DFT results

Fe6PtPdNi4 in P4mm, Ag substituting for Ni (site 1 of 4), 25% Ag by optB86b-vdW => N(E) within ~0.4 eV of EF 0.852 states/eV per atom, degree of spin polarisation around EF -51.00 %, net spin magnetization integrated over the cell 18.7 Bohr magnetons, max. atomic spin moment ms 2.751 Bohr magnetons
orthorhombic Hf2Si2TaZr in No. 42, Nb dopant on a Hf site (NbHf), sublattice concentration 1/12 by r2SCAN meta-GGA => N(E) within ~0.4 eV of EF 0.425 states/eV per atom
hexagonal AlC3Ta4 in No. 194, Ge dopant on a C site (GeC) (site 1 of 2), 16.7% Ge substitution by HISS => N(E) within ~0.4 eV of EF 0.383 states/eV per atom
ScZr2Au6 in C2/m by vdW-DF-C09 => N(E) within ~0.4 eV of EF 0.457 states/eV per atom
Nb3Mo2CrC5N in Cm by MVS (remark: not the ground state) => N(E) within ~0.4 eV of EF 0.456 states/eV per atom, degree of spin polarisation around EF 2.66 %, max. atomic spin moment ms 2.138 Bohr magnetons
monoclinic AgF4Mg in No. 14, neutral vacant F site (VF) (3-fold site), 24-atom supercell by HSE06 hybrid DFT => N(E) within ~0.4 eV of EF 0.184 states/eV per atom
ZrCuAl2 in P4/mmm, Ga substituting for Al, 1 in 16 by DFT-LDA => N(E) within ~0.4 eV of EF 0.403 states/eV per atom
L12 FeNi3 in No. 221, Ti dopant on a Fe site (TiFe), 25% Ti substitution by WC => N(E) within ~0.4 eV of EF 0.823 states/eV per atom, degree of spin polarisation around EF -42.25 %, net spin magnetization integrated over the cell 14.32 Bohr magnetons, max. atomic spin moment ms 2.909 Bohr magnetons
orthorhombic Al4Cu2IrNi in No. 35, neutral Ir-on-Ni antisite defect (IrNi), 32-atom supercell by HSE06 hybrid DFT => N(E) within ~0.4 eV of EF 0.188 states/eV per atom
orthorhombic HfRhSi in No. 62 by DFT-LDA => N(E) within ~0.4 eV of EF 0.618 states/eV per atom
monoclinic NbO4Ti in No. 8, N dopant on an O site (NO) (site 7 of 9), 8.33% N substitution by GGA-PBEsol (remark: doubtful: the result may have an error that comes from the set-up or the analysis) => N(E) within ~0.4 eV of EF 0.469 states/eV per atom
orthorhombic C2Hf3N3Ti2 in No. 44, neutral vacant C site (VC) (next to 2 Hf and 4 Ti), 50-atom supercell by optB88-vdW => N(E) within ~0.4 eV of EF 0.312 states/eV per atom
monoclinic Al8Ni3 in No. 12, Au dopant on a Ni site (AuNi) (next to 12 Al), sublattice concentration 1/9 by r²SCAN+rVV10 => N(E) within ~0.4 eV of EF 0.451 states/eV per atom
trigonal Co2Ni5Pd7 in No. 156 by OFR2 => N(E) within ~0.4 eV of EF 1.346 states/eV per atom, degree of spin polarisation around EF -62.35 %, max. atomic spin moment ms 2.056 Bohr magnetons
trigonal C6HfNb7Si2 in No. 156, P dopant on a C site (PC) (site 2 of 6), 16.7% P substitution by r²SCAN+SOC => N(E) within ~0.4 eV of EF 0.403 states/eV per atom
tetragonal Al2Mo2Ti in No. 127 by DFT-LDA => N(E) within ~0.4 eV of EF 0.448 states/eV per atom
orthorhombic BiGaSr in No. 62, neutral Ga-on-Bi antisite defect (GaBi), 24-atom supercell by r²SCAN+SOC => N(E) within ~0.4 eV of EF 0.267 states/eV per atom
orthorhombic Al3BaCu2 in No. 63, neutral vacant Cu site (VCu), 24-atom supercell by GGA-PBEsol => N(E) within ~0.4 eV of EF 0.336 states/eV per atom
tetragonal Nb2Si2Ti in No. 127, Ge dopant on a Si site (GeSi), sublattice concentration 1/12 by r²SCAN+SOC => N(E) within ~0.4 eV of EF 0.334 states/eV per atom
VCr5 in Cmmm, neutral Cr vacancy (next to 8 Cr), 24-atom cell by vdW-DF-C09 => N(E) within ~0.4 eV of EF 0.785 states/eV per atom
monoclinic PtS2Te3Y6 in No. 12 by HSE06 hybrid DFT => N(E) within ~0.4 eV of EF 0.327 states/eV per atom
orthorhombic Al4AuPdY2 in No. 38, neutral vacant Y site (VY) (next to 10 Al, 2 Au, 3 Pd and 2 Y), 32-atom supercell by MS-PBEl => N(E) within ~0.4 eV of EF 0.382 states/eV per atom
YRhPt in C2/m, Ag substituting for Rh, 1 in 12 by DFT-LDA => N(E) within ~0.4 eV of EF 0.760 states/eV per atom
W4C3 in I4/mmm, neutral C vacancy (site 2 of 2), 35-atom cell by TASK => N(E) within ~0.4 eV of EF 0.380 states/eV per atom
Y4SnBi2 in I-42d, neutral C interstitial, 28-atom cell by GGA-PBEsol => N(E) within ~0.4 eV of EF 0.708 states/eV per atom
triclinic Al2Cu8Ga in No. 2 by vdW-DF-C09 => N(E) within ~0.4 eV of EF 0.262 states/eV per atom
monoclinic GaIn6Sn2 in No. 12 by HISS => N(E) within ~0.4 eV of EF 0.390 states/eV per atom
δ-Al3Pd2 in No. 164, Tl dopant on an Al site (TlAl) (11-fold site), sublattice concentration 1/27 by HSE06 hybrid DFT => N(E) within ~0.4 eV of EF 0.208 states/eV per atom
orthorhombic ordered Zr0.25Ti0.75N in No. 65, O dopant on a N site (ON) (next to 5 Ti and 1 Zr), 25% O substitution by DFT-LDA => N(E) within ~0.4 eV of EF 0.369 states/eV per atom
trigonal CrN3TiW in No. 156 by r2SCAN meta-GGA => N(E) within ~0.4 eV of EF 0.502 states/eV per atom
Heusler Co2FeGe in No. 225, Zn dopant on a Fe site (ZnFe), sublattice concentration 1/8 by TM => N(E) within ~0.4 eV of EF 0.539 states/eV per atom, degree of spin polarisation around EF -35.25 %, net spin magnetization integrated over the cell 41.91 Bohr magnetons, max. atomic spin moment ms 2.925 Bohr magnetons
FeSi in Pm-3m, Os substituting for Fe, 12.5% Os by rMS-RPBEl => N(E) within ~0.4 eV of EF 0.289 states/eV per atom